{"formula": "CdO", "sg": "Fm-3m", "case": "In substituting for Cd, 25% In", "xc": "DFT-PBEsol", "density of states N(E) averaged over approximately EF ± 0.4 eV [states/eV per atom]": 0.124}
{"formula": "SnAgSe2", "sg": "No. 166", "case": "Vac(Sn) (q = 0) defect, 28-atom host supercell", "xc": "WC", "density of states N(E) averaged over approximately EF ± 0.4 eV [states/eV per atom]": 0.380}
{"formula": "rock-salt KCl", "sg": "Fm-3m", "case": "(110) surface, 11.0 Å film", "experiment": "KCl (Fm-3m): electron affinity 0.4 eV", "xc": "DFT-r2SCAN", "electron affinity χ [eV]": 0.9}
{"formula": "(100)-oriented GeSi4 surface", "sg": "No. 12", "case": "film thickness: 16.9 Å, termination: H", "xc": "HSE06@PBE", "theoretical minimum direct band gap [eV]": 1.556}
{"formula": "Pt5S2Se8", "sg": "No. 12", "xc": "DFT-r2SCAN", "density of states N(E) averaged over approximately EF ± 0.4 eV [states/eV per atom]": 0.191}
{"formula": "Ge2As2Te5", "sg": "No. 164", "case": "Al(Ge) defect, on 1 of 8 sublattice sites", "xc": "rev-vdW-DF2", "substitutional energy [eV]": -0.3}
{"formula": "GaInPSb", "sg": "No. 156", "case": "Pb(In) defect, on 1 of 9 sublattice sites", "xc": "r2SCAN+D3(BJ)", "remark": "doubtful: it includes the strain energy of another functional's geometry", "substitutional energy [eV]": 1.2}
{"formula": "SnO2", "case": "(100) slab, ≈12 Å thick, O → S substitution at the outermost O sites", "xc": "DFT-HSE06", "electron affinity χ [eV]": 5.9}